Calculated properties

Within HSE06 ΔSCF on r2SCAN+rVV10 geometries, an F atom (bonded to Ta; accepting an H bond from O; one of 4 alike) of intact adsorbed TaF5 on α-cristobalite SiO2(101) with 2.4 OSiMe3 and 2.4 OH per nm² (coverage 0.61 per nm²) (remark: not checked against measurements; one of several forms of this termination) is found to have a core-level F 1s binding-energy shift (relative to F bonded to Ta in gaseous TaF5, a mean over 5 such atoms) of -2.51 eV.